Simulation summary

Q: What does r²SCAN give for an O atom (bonded to 1 In, 1 Ga and 1 Zn; 2.94 Å from the defect) at interstitial H (charge -1; as H on metal; nearest metals Zn at 1.7 Å, Ga at 1.8 Å, Ga at 3.0 Å, Zn at 3.3 Å and Ga at 3.3 Å) in amorphous InGaZnO4 (cooled at 3 K/ps) (remark: not checked against measurements; a learned potential made the glass; usually not the lowest form at this charge; includes a lasting rearrangement of the glass; without the cell's charged background, about 0.2 eV higher per unit of positive charge; with the core hole its sign may differ)?
A: The initial-state chemical shift of the O 1s binding energy from its mean in the defect-free film is -0.01 eV and the initial-state ΔBE(O 1s) vs. the same atom without the defect is 0.20 eV.